First-principles data

1. cubic WO3, neutral lithium at an interstitial site, W-rich environment, 32 atoms per supercell: GGA-PBEsol (remark: doubtful) E_f -3.15 eV
2. Al4Se3S (space group P3m1), neutral copper at an interstitial site, 32-atom supercell: GGA-PBE (remark: doubtful) cell spin magnetic moment 0.333 μ_B, largest on-site spin moment 0.019 μ_B
3. BaSrHfTiO6 (space group I-4), antimony dopant on a titanium site, substituted fraction x = 1/4: MACE-MPA-0 (machine-learned potential) substitutional energy 5.18 eV
4. NiAs-type ZrTe, hafnium dopant on a zirconium site, substituted fraction x = 1/18: PET-OMat-S (machine-learned potential) substitutional energy 0.54 eV
5. Zr2SnMoTe8 (space group P2/m): rVV10 (remark: not the ground state) magnetization M 0.07 Bohr magnetons per atom
6. (110) RuNiGe2 surface (space group P4/mmm), d_slab = 6.5 Å: GGA-PBE workfunction 4.55 eV
7. HfTi3O8 (space group C2/m): GW (G0W0 from PBE) calculated band gap 3.39 eV
8. Ga3P2Sb (space group P3m1), tellurium dopant on an antimony site (site 2 of 2), 25% Te doping: GGA-PBE calculated HOMO-LUMO gap 0.000 eV
9. Ta2Mo2AsP3 (space group Cm), neutral tantalum vacancy (site 1 of 2), 24-atom supercell: r²SCAN DOS near E_F (about ±0.4 eV) 0.352 states/eV per atom
10. (010) InScAl2O6 surface (space group P2_1/c), d_slab = 7.7 Å: DFT-LDA (remark: doubtful: it includes the strain energy of another functional's geometry) surface energy per unit area 1.44 J/m2
11. Al8As3PBi4 (space group R3m): PET-MAD-S 1.6 (machine-learned potential) formation energy from the elements -0.23 eV per atom
12. (11-20) TaNbN surface (space group P3m1), d_slab = 7.7 Å: GGA-PBEsol average nearest-neighbor distance 2.082 angstrom, slab thickness d between the centres of the outermost atoms 6.179 angstrom, min. internuclear distance 2.004 angstrom